First-principles data

| compound | symmetry | theory | result |
|---|---|---|---|
| K$_{2}$U(PO$_{4}$)$_{2}$ | P$\bar{3}$ | r2SCAN+U | electron density of states mass 12 m_e; effective density of conduction states at 300 K 1e+21 per cm³; distance to the next conduction band of its spin 0.00 eV; distance to the conduction bottom of the other spin 0.79 eV; hole density of states mass 30 m_e; effective density of valence states at 300 K 4.1e+21 per cm³ |
| BaZnCrF$_{7}$ | P2$_{1}$/c | r2SCAN+U | electron density of states mass 9.7 m_e; effective density of conduction states at 300 K 7.6e+20 per cm³; distance to the next conduction band of its spin 0.00 eV; distance to the conduction bottom of the other spin 0.87 eV; hole density of states mass 16 m_e; effective density of valence states at 300 K 1.6e+21 per cm³ |
| C$_{18}$H$_{15}$N$_{3}$O | P2$_{1}$ | r2SCAN+rVV10 | electron density of states mass 5.3 m_e; effective density of conduction states at 300 K 3.1e+20 per cm³; distance to the next conduction band 0.08 eV; hole mass 18 m_e; hole density of states mass 8.1 m_e; effective density of valence states at 300 K 5.8e+20 per cm³ |
| MnV(PO$_{4}$)$_{2}$ | P1 | r2SCAN+U | electron density of states mass 16 m_e; effective density of conduction states at 300 K 1.5e+21 per cm³; distance to the next conduction band of its spin 0.03 eV; hole density of states mass 15 m_e; effective density of valence states at 300 K 1.5e+21 per cm³; distance to the next valence band of its spin 0.20 eV |
| C$_{11}$H$_{16}$N$_{6}$O$_{6}$ | P$\bar{1}$ | r2SCAN+rVV10 | electron density of states mass 9.9 m_e; effective density of conduction states at 300 K 7.8e+20 per cm³; distance to the next conduction band 0.00 eV; hole mass 13 m_e; hole density of states mass 8.9 m_e; effective density of valence states at 300 K 6.7e+20 per cm³ |
| NbN$_{2}$F$_{5}$ | Imm2 | r2SCAN+rVV10 | electron density of states mass 12 m_e; effective density of conduction states at 300 K 1.1e+21 per cm³; distance to the next conduction band 0.00 eV; hole mass 27 m_e; hole density of states mass 20 m_e; effective density of valence states at 300 K 2.3e+21 per cm³ |
| Nd(SO$_{4}$)Cl | P2$_{1}$/c | r2SCAN meta-GGA | electron density of states mass 1.5 m_e; effective density of conduction states at 300 K 4.5e+19 per cm³; distance to the next conduction band 0.50 eV; hole mass 2.1 m_e; hole density of states mass 3.4 m_e; effective density of valence states at 300 K 1.6e+20 per cm³ |
| C$_{30}$H$_{22}$Co$_{2}$N$_{4}$O$_{10}$ | P$\bar{1}$ | r2SCAN+rVV10 | electron density of states mass 13 m_e; effective density of conduction states at 300 K 1.2e+21 per cm³; distance to the next conduction band of its spin 0.22 eV; hole density of states mass 22 m_e; effective density of valence states at 300 K 2.6e+21 per cm³; distance to the next valence band of its spin 0.02 eV |